FrCdP in P4/nmm, (101) surface, 8.0 Å film by HSE06 => calculated band gap 0.67 eV
NbTiCN in I41md, no. 109, (1 1 0)-oriented surface, 4.6 Å film by r2SCAN+SOC => density of states within about 0.2 eV of the Fermi level 0.461 states/eV per atom
Bi2SrO6 in P-31m, no. 162, neutral interstitial H, 27-atom cell by rSCAN => calculated widest gap near the Fermi level 1.558 eV, calculated gap between filled and empty levels 0.000 eV [experimental value: undoped Bi2SrO6 (P-31m): optical gap 2.0 eV (diffuse reflectance)]
Ni2TiHf2 in C2/m, no. 12 by HSE06 => density of states within about 0.4 eV of the Fermi level 0.761 states/eV per atom
InPdBa in C2/m, no. 12, (0 0 1)-oriented surface, 17.1 Å film by HSE06 => calculated band gap 0.00 eV
PdAl2 in Fm-3m, Pb substituting for Al, 1 in 32 by rev-vdW-DF2 (remark: doubtful) => density of states within about 0.4 eV of the Fermi level 0.333 states/eV per atom
AgPd5 in P4/mmm, no. 123, (1 1 0)-oriented surface, 11.7 Å film by HISS => work function 5.05 eV
CrB-type scandium monosilicide, Fe at the Sc position, 1 in 14 by r2SCAN => substitution energy 2.69 eV
wurtzite-derived Mg2PN3, Au at the P position, 25% Au by rSCAN => net spin moment of the cell 2 μB, largest spin moment on one atom 0.476 μB
Ga2AuCuSc2 in Pmc21, no. 26 by LAK => density of states within about 0.4 eV of the Fermi level 0.439 states/eV per atom
La6ZnIn in I4/mmm by PBEsol => bulk modulus 35 GPa
wurtzite aluminum nitride, Ir at the Al position, 1 in 24 by r2SCAN (remark: doubtful: differences from other cells or methods may come from unequal k-meshes, smearings or other settings) => largest spin moment on one atom 0.921 μB